Calculated properties

At the DFT-PBEsol level, Gd3ScO in Pm-3m (+2.4% biaxial strain in the (001) plane) (remark: not the ground state) shows a density ρ of 7.660 g/cc, an average nearest-neighbour interatomic distance of 2.618 Å, a distance from gadolinium to the closest atom in its first coordination shell of 2.363 Å, a largest Gd–ligand distance in the first coordination shell of 2.471 Å and a perpendicular strain ε⊥ along the (001) normal of -2.071 %.

According to DFT-r2SCAN, orthorhombic Co1 Pb1 Sn1 in Ima2 has a density ρ of 11.01 g/cc, an average nearest-neighbour interatomic distance of 2.741 Å, a lattice parameter a of 5.562 Å, a cell parameter along the b axis of 6.468 Å, a c lattice constant of 6.453 Å and a mean interatomic distance between tin and its 15 nearest neighbouring atoms of 3.211 Å.

According to DFT-PBEsol, monoclinic Ca1 N1 P1 in P21/m has a density ρ of 2.894 g/cc, an average nearest-neighbour interatomic distance of 1.868 Å, a lattice parameter a of 5.036 Å, a cell parameter along the b axis of 3.649 Å, a c lattice constant of 5.411 Å and a β (conventional cell) of 101.0 deg.

At the DFT-HSE06 level, orthorhombic Cu1 I2 Rb3 in Immm shows a density ρ of 3.137 g/cc, an average nearest-neighbour interatomic distance of 3.686 Å, a lattice parameter a of 5.218 Å, a cell parameter along the b axis of 7.406 Å, a c lattice constant of 15.72 Å and a mean bond length between the Cu site and its 6 nearest neighbours of 3.680 Å.